hexagonal PdYAs [P63/mmc] by DFT (r2SCAN) => enthalpy of formation -1.29 eV per atom
hexagonal Cu3Ni2Ca [P6/mmm] by DFT (r2SCAN) => λ_dip (reflectance) 540 nm, reflectance R(λ_dip) 49 %
monoclinic Rb6HCl2F3 [C2/m] by r2SCAN+rVV10 => average volume per atom 26.7 Å³/atom
cubic Cs2LiMnC6N6 [Fm-3m] by DFT (r2SCAN) => 2p orbital population per N atom (occupied states) 3.6, nitrogen 2p band centre (filled states only, valence band top at zero) -3.85 eV